Y5Pd2Al3 (space group Cmcm) by r2SCAN => magnetic moment 0.0 μB per atom
Y2In (space group P63/mmc) by r2SCAN, for the best-conducting or the mean polarisation (remark: above a zero of ε1 at 0.71 eV that is too damped to count) => energy of the lowest plasmon for the best-conducting or the mean polarisation 12.78 eV
Cs2Li2TiO4 (space group P-1) by r2SCAN, Reuss's bound at 300 K => Reuss bulk modulus at 300 K by r2SCAN 30.3 GPa
In2SbTe (space group P4/mmm) by r2SCAN => calculated band gap 0.0 eV
CaCd2O3 (space group Cmcm) by Boltzmann equation in r2SCAN => share of the lattice thermal conductivity that is tunnelling between modes at 300 K by the Boltzmann equation in r2SCAN 1.91 %, ratio of the best direction's lattice thermal conductivity to the worst's at 300 K by the Boltzmann equation in r2SCAN 2.38, lattice thermal conductivity in its worst direction at 300 K by the Boltzmann equation in r2SCAN 7.92 W/(m K), mean width of the phonons, as a share of their frequency, at 300 K by the Boltzmann equation in r2SCAN 2.69 %, mean lattice thermal conductivity at 300 K by the Boltzmann equation in r2SCAN 11.60 W/(m K)
Ag3NbTe4 (space group P-43m) by Meep, on r2SCAN+rVV10 with the gap of HSE06 => wire grid's extinction ratio at 365 nm 14.9 dB, wire grid's transmittance at 365 nm 71 %
PbTi3N2 (space group P63/mmc) by r2SCAN => calculated band gap 0.0 eV
SrPbO2 (space group P21/m) by r2SCAN+rVV10 => free path beyond which half of the heat is carried at 300 K by the Boltzmann equation in r2SCAN 23.9 nm, share of the heat-carrying phonons' scattering that is by four-phonon collisions at 300 K by the Boltzmann equation in r2SCAN 4.7 %